{"formula": "Sc2Se", "sg": "P-3m1", "case": "neutral native Sc interstitial, 27-atom cell", "xc": "r2SCAN+SOC", "remark": "doubtful: a label or description may not fit the structure that was computed", "density of states within about 0.4 eV of the Fermi level [states/eV per atom]": 0.928}